Simulation summary

[GGA-PBEsol] monoclinic CrPr7Cs24O24 (space group Cm, monoclinic): E_f = -1.8 eV per atom
[r2SCAN+rVV10] monoclinic GaMg2PN4 (space group Pc, monoclinic): B0 = 174 GPa
[r²SCAN] orthorhombic GaZr6C4 (space group Cmcm, orthorhombic): D_calc = 6.59 g cm⁻³, E_compound − E_competing phases = -5 meV/atom, atomisation energy per atom = 7.05 eV per atom, DOS(EF) = 0.31 per eV per atom
[r²SCAN] alpha-VBiPbO5, neutral v_O, O-rich: formation energy E_f = 3.6 eV
[r2SCAN+D4] trigonal Er2SbI2 (space group P-3m1, trigonal): D_calc = 6.96 g cm⁻³, E_compound − E_competing phases = -37 meV/atom, DOS(EF) = 0.27 per eV per atom
[r²SCAN] C15 Ni2Sc: G = 68 GPa, elastic modulus = 178 GPa
[r²SCAN] (211)-oriented tetragonal Co2MgLa2 surface (space group P4/mbm, tetragonal): surface energy = 0.8 J m-2
[r2SCAN+rVV10] (111)-oriented tetragonal PdTiZr surface (space group P4/nmm, tetragonal): work function φ = 3.8 eV